First-principles data

Within r2SCAN+rVV10, I/Ag(111) with 1.2 I atoms nm⁻² adsorbed on the originally clean surface (0.86 nm² cell) (remark: from a provisional projection) is found to have a mean ICOHP of the intact back bonds to Ag before the modification (surface Ag bonded to 1 I of the added atoms) of -0.62 eV and a mean ICOHP of the intact back bonds to Ag after the modification (surface Ag bonded to 1 I of the added atoms) of -0.59 eV.